Simulation summary

Crystal, Space group, Case, Functional, Result
Al2CoIr, -, "film with its surfaces parallel to the (110) planes, around 8 Å in thickness", LDA (VWN), density of states within about 0.2 eV of the Fermi level 0.633 states/eV per atom
TiRu, "Pm-3m, cubic", "(110) surface, 6.4-Å-thick slab", GGA-PBEsol, work function 4.7 eV